DFT results

G₀W₀@HSE06 gives MgFeVO4 in Imma (start: HSE06) a band gap by G0W0 from HSE06 of 1.88 eV, a least direct gap within one spin by G0W0 from HSE06 of 2.01 eV, a splitting of the conduction edge between the spins by G0W0 from HSE06 of 2.56 eV and a splitting of the valence edge between the spins by G0W0 from HSE06 of 1.68 eV. G₀W₀@HSE06 gives InMoO3 in R3c (start: HSE06) a band gap by G0W0 from HSE06 of 1.88 eV, a least direct gap within one spin by G0W0 from HSE06 of 2.39 eV, a splitting of the conduction edge between the spins by G0W0 from HSE06 of 0.00 eV and a splitting of the valence edge between the spins by G0W0 from HSE06 of 0.00 eV. G₀W₀@HSE06 gives LiCuO2 in Fd-3m (start: HSE06) a band gap by G0W0 from HSE06 of 2.66 eV, a least direct gap within one spin by G0W0 from HSE06 of 3.03 eV, a splitting of the conduction edge between the spins by G0W0 from HSE06 of 4.15 eV and a splitting of the valence edge between the spins by G0W0 from HSE06 of 0.05 eV. G₀W₀@HSE06 predicts that CuMg4Ni3O8 in C2/m (start: HSE06) has a band gap by G0W0 from HSE06 of 4.62 eV, a least direct gap within one spin by G0W0 from HSE06 of 4.86 eV, a splitting of the conduction edge between the spins by G0W0 from HSE06 of 0.96 eV and a splitting of the valence edge between the spins by G0W0 from HSE06 of 0.31 eV. G₀W₀@HSE06 gives Y2FeMoO6 in R3 (start: HSE06) a band gap by G0W0 from HSE06 of 2.22 eV, a least direct gap within one spin by G0W0 from HSE06 of 2.26 eV, a splitting of the conduction edge between the spins by G0W0 from HSE06 of 1.12 eV and a splitting of the valence edge between the spins by G0W0 from HSE06 of 2.29 eV. G₀W₀@HSE06 predicts that MgMn2F6 in P4_2/mnm (start: HSE06) has a band gap by G0W0 from HSE06 of 7.85 eV, a least direct gap within one spin by G0W0 from HSE06 of 8.04 eV, a splitting of the conduction edge between the spins by G0W0 from HSE06 of 0.00 eV and a splitting of the valence edge between the spins by G0W0 from HSE06 of 0.00 eV. G₀W₀@HSE06 predicts that Mg6Ni3Fe2O12 in C2/m (start: HSE06) has a band gap by G0W0 from HSE06 of 4.14 eV, a least direct gap within one spin by G0W0 from HSE06 of 4.21 eV, a splitting of the conduction edge between the spins by G0W0 from HSE06 of 2.05 eV and a splitting of the valence edge between the spins by G0W0 from HSE06 of 0.24 eV. G₀W₀@HSE06 gives Fe2AlVO6 in R3 (start: HSE06) a band gap by G0W0 from HSE06 of 2.20 eV, a least direct gap within one spin by G0W0 from HSE06 of 2.23 eV, a splitting of the conduction edge between the spins by G0W0 from HSE06 of 1.96 eV and a splitting of the valence edge between the spins by G0W0 from HSE06 of 1.86 eV. G₀W₀@HSE06 predicts that Cu2ZnMn(AsO4)2 in C2/m (start: HSE06) has a band gap by G0W0 from HSE06 of 2.09 eV, a least direct gap within one spin by G0W0 from HSE06 of 2.20 eV, a splitting of the conduction edge between the spins by G0W0 from HSE06 of 0.00 eV and a splitting of the valence edge between the spins by G0W0 from HSE06 of 0.00 eV. G₀W₀@HSE06 gives Cu2In2O5 in P2_12_12 (start: HSE06) a band gap by G0W0 from HSE06 of 2.92 eV, a least direct gap within one spin by G0W0 from HSE06 of 3.31 eV, a splitting of the conduction edge between the spins by G0W0 from HSE06 of 0.00 eV and a splitting of the valence edge between the spins by G0W0 from HSE06 of 0.00 eV. G₀W₀@HSE06 predicts that NaFeCr4S8 in Cm (start: HSE06) has a band gap by G0W0 from HSE06 of 1.35 eV, a least direct gap within one spin by G0W0 from HSE06 of 1.37 eV, a splitting of the conduction edge between the spins by G0W0 from HSE06 of 1.41 eV and a splitting of the valence edge between the spins by G0W0 from HSE06 of 0.15 eV. G₀W₀@HSE06 gives Ag2RuCO2F6 in P-1 (start: HSE06) a band gap by G0W0 from HSE06 of 4.31 eV, a least direct gap within one spin by G0W0 from HSE06 of 4.31 eV, a splitting of the conduction edge between the spins by G0W0 from HSE06 of 1.46 eV and a splitting of the valence edge between the spins by G0W0 from HSE06 of 0.70 eV. G₀W₀@HSE06 gives Cu3CdMnSbO6 in C2 (start: HSE06) a band gap by G0W0 from HSE06 of 2.38 eV, a least direct gap within one spin by G0W0 from HSE06 of 2.39 eV, a splitting of the conduction edge between the spins by G0W0 from HSE06 of 0.00 eV and a splitting of the valence edge between the spins by G0W0 from HSE06 of 0.00 eV. G₀W₀@HSE06 gives Na2CuO2 in Immm (start: HSE06) a band gap by G0W0 from HSE06 of 3.47 eV, a least direct gap within one spin by G0W0 from HSE06 of 3.59 eV, a splitting of the conduction edge between the spins by G0W0 from HSE06 of 0.00 eV and a splitting of the valence edge between the spins by G0W0 from HSE06 of 0.00 eV. G₀W₀@HSE06 gives KMoO2 in R-3m (start: HSE06) a band gap by G0W0 from HSE06 of 3.66 eV, a least direct gap within one spin by G0W0 from HSE06 of 3.70 eV, a splitting of the conduction edge between the spins by G0W0 from HSE06 of 0.00 eV and a splitting of the valence edge between the spins by G0W0 from HSE06 of 0.00 eV. G₀W₀@HSE06 gives FeVO3 in R-3 (start: HSE06) a band gap by G0W0 from HSE06 of 1.63 eV, a least direct gap within one spin by G0W0 from HSE06 of 1.81 eV, a splitting of the conduction edge between the spins by G0W0 from HSE06 of 1.92 eV and a splitting of the valence edge between the spins by G0W0 from HSE06 of 2.02 eV. G₀W₀@HSE06 predicts that Cu3HgMnSbO6 in C2 (start: HSE06) has a band gap by G0W0 from HSE06 of 1.78 eV, a least direct gap within one spin by G0W0 from HSE06 of 1.88 eV, a splitting of the conduction edge between the spins by G0W0 from HSE06 of 0.00 eV and a splitting of the valence edge between the spins by G0W0 from HSE06 of 0.00 eV. G₀W₀@HSE06 predicts that NaCu3MnTeO6 in C2 (start: HSE06) has a band gap by G0W0 from HSE06 of 2.54 eV, a least direct gap within one spin by G0W0 from HSE06 of 2.61 eV, a splitting of the conduction edge between the spins by G0W0 from HSE06 of 0.00 eV and a splitting of the valence edge between the spins by G0W0 from HSE06 of 0.00 eV. G₀W₀@HSE06 predicts that CdNiO2 in R-3m (start: HSE06) has a band gap by G0W0 from HSE06 of 2.22 eV, a least direct gap within one spin by G0W0 from HSE06 of 2.33 eV, a splitting of the conduction edge between the spins by G0W0 from HSE06 of 0.00 eV and a splitting of the valence edge between the spins by G0W0 from HSE06 of 0.00 eV. G₀W₀@HSE06 gives Zn2GaMoO5 in R3m (start: HSE06) a band gap by G0W0 from HSE06 of 2.16 eV, a least direct gap within one spin by G0W0 from HSE06 of 2.36 eV, a splitting of the conduction edge between the spins by G0W0 from HSE06 of 0.00 eV and a splitting of the valence edge between the spins by G0W0 from HSE06 of 0.00 eV. G₀W₀@HSE06 gives ZnGaMoO4 in R3m (start: HSE06) a band gap by G0W0 from HSE06 of 2.57 eV, a least direct gap within one spin by G0W0 from HSE06 of 2.64 eV, a splitting of the conduction edge between the spins by G0W0 from HSE06 of 0.00 eV and a splitting of the valence edge between the spins by G0W0 from HSE06 of 0.00 eV. G₀W₀@HSE06 gives Li5Nb2O8 in P1 (start: HSE06) a band gap by G0W0 from HSE06 of 3.38 eV, a least direct gap within one spin by G0W0 from HSE06 of 3.46 eV, a splitting of the conduction edge between the spins by G0W0 from HSE06 of 3.67 eV and a splitting of the valence edge between the spins by G0W0 from HSE06 of 0.08 eV. G₀W₀@HSE06 predicts that HgNiO2 in R-3m (start: HSE06) has a band gap by G0W0 from HSE06 of 2.20 eV, a least direct gap within one spin by G0W0 from HSE06 of 2.48 eV, a splitting of the conduction edge between the spins by G0W0 from HSE06 of 0.00 eV and a splitting of the valence edge between the spins by G0W0 from HSE06 of 0.00 eV. G₀W₀@HSE06 predicts that CrSeI in Pmmn (start: HSE06) has a band gap by G0W0 from HSE06 of 1.58 eV, a least direct gap within one spin by G0W0 from HSE06 of 1.74 eV, a splitting of the conduction edge between the spins by G0W0 from HSE06 of 1.32 eV and a splitting of the valence edge between the spins by G0W0 from HSE06 of 0.12 eV.